First-principles data

cubic yttrium(III) oxide [Ia-3], Fe-for-Y substitution (Fe_Y), charge +2, spin 3/2, on the Y site with 6 O at a mean 2.28 Å, about S6 symmetry | DD-PBE0 on HSE06 geometries | net spin on all the Fe atoms: 3.34 electrons | net spin on all the O atoms: -0.37 electrons | net spin on all the Y atoms: 0.03 electrons
β-Ga2O3 [C2/m], Fe on Ga's site next to interstitial Li, charge +1, spin 5/2, on the Ga site with 6 O at a mean 2.00 Å, about C1 symmetry | PBEsol on HSE06 geometries | net spin on all the Fe atoms: 4.06 electrons | net spin on all the Ga atoms: 0.06 electrons | net spin on all the Li atoms: 0.01 electrons | net spin on all the O atoms: 0.87 electrons
zinc-blende SiGe, Fe-for-Si substitution (Fe_Si), an ordered alloy, charge -2, spin 2, about Td symmetry | PBEsol on HSE06 geometries (remark: a mean over unlike nuclei or directions) | net spin on all the Fe atoms: 3.23 electrons | net spin on all the Ge atoms: 0.45 electrons | net spin on all the Si atoms: 0.32 electrons